crystal & symmetry & functional & cell volume per atom [Å^3/atom] \\
\hline
hexagonal scandium iridium telluride (Sc6IrTe2) & P-62m, no. 189 & BEEF-vdW & 22 \\